Crystal & Symmetry & Functional & Lowest optical phonon at the zone centre (negative if imaginary) [cm⁻¹] \\
\hline
Hf2TiGa2 & P4/mbm, no. 127 & DFT-PBEsol & 76.12 \\